| Compound | Symmetry | Functional | Remark | Magnetic moment [μB/atom] |
|---|---|---|---|---|
| Zn6Al10B | R-3m | r²SCAN | - | 0.0 |
| LuWO4 | #13 | r²SCAN+U+rVV10 | - | 0.0 |
| Tl2Se3 | #166 | r²SCAN+rVV10 | - | 0.0 |
| Ba4Lu3HO7Br2 | #107 | HSEsol | - | 0.0 |
| NaAlGe | #129 | r²SCAN | - | 0.0 |
| MgHg3S4 | I-42m | r²SCAN+rVV10 | - | 0.0 |
| Sc2Ti6C7 | #12 | r²SCAN | the magnetic order is undecided | 0.1 |
| MgOsB2 | Pnma | r²SCAN | - | 0.0 |
| Sr6CdZr(BO3)6 | #148 | r²SCAN | - | 0.0 |
| Ca3MgS4 | R-3m | r²SCAN | - | 0.0 |
| HfMnAs2 | #164 | r²SCAN | the magnetic order is undecided | 1.1 |
| In6W4Se17 | #143 | vdW-DF3-opt2 | - | 0.0 |
| Mg8Ni15RuIn8 | F-43m | r²SCAN | - | 0.1 |
| TaMo7N12 | #8 | r²SCAN | - | 0.0 |
| Na2CaHfTe4 | #10 | r²SCAN | - | 0.0 |
| RbNaY2O4 | P-6m2 | r²SCAN | - | 0.0 |